First-principles data

* monoclinic Zn3Al2Sn3N8 (Pm), neutral Zn self-interstitial, supercell of 32 atoms: LDA density of states N(E) averaged over approximately EF ± 0.4 eV 0.051 states/eV per atom
* rhombohedral RuPt(11-20) (R-3m), film thickness 4.1 Å: LDA density of states N(E) averaged over approximately EF ± 0.2 eV 1.850 states/eV per atom
* In6PAs5 (R3): r2SCAN lattice parameter along the a axis 7.421 Å, unit-cell parameter c 21.13 Å
* Ti6Bi2N, film with its surfaces parallel to the (0001) planes, ~14 Å thick, indexed on the ordered crystal's axes, outermost Bi replaced by Sb: BEEF-vdW (remark: doubtful) workfunction 4.03 eV
* orthorhombic CuGeO3 (Pmma), Cl substituting for O (3-fold site), 1 in 24: optB88-vdW (remark: not the ground state; doubtful: it includes the strain energy of another functional's geometry) energy of substitution 0.82 eV
* monoclinic La2ScTiO6(010) (P21/c), film thickness 11.3 Å: WC (remark: doubtful: the gap is so narrow that the bands may be crossed or inverted) calculated band gap Eg 0.05 eV
* orthorhombic BaCu2Si (Pmmn), neutral Si self-interstitial, supercell of 32 atoms: HSE06 density of states N(E) averaged over approximately EF ± 0.4 eV 0.315 states/eV per atom
* monoclinic In2HfSe3 (P21/m), neutral Hf vacancy, vs. pure elements, 48 atoms/cell: PET-OMat-S (machine-learned potential) (remark: doubtful: it includes the strain energy of another functional's geometry) ΔEf 3.69 eV
* trigonal Ta2Mo (P-3m1): LDA density of states N(E) averaged over approximately EF ± 0.2 eV 0.978 states/eV per atom
* ZnBi2O6 (P-31m), neutral Zn-on-Bi antisite, 27-atom cell, from the pure elements: SOGGA (remark: doubtful: it includes the strain energy of another functional's geometry) ΔEf 3.30 eV
* BaMgS2, film with its surfaces parallel to the (001) planes, ~9 Å thick, indexed on the ordered crystal's axes, outermost Ba replaced by Sr: HISS calculated lowest direct bandgap 3.929 eV
* perovskite-type CdGeO3, Bi substituting for Ge, on 1 of 8 sublattice sites: r2SCAN energy of substitution 3.46 eV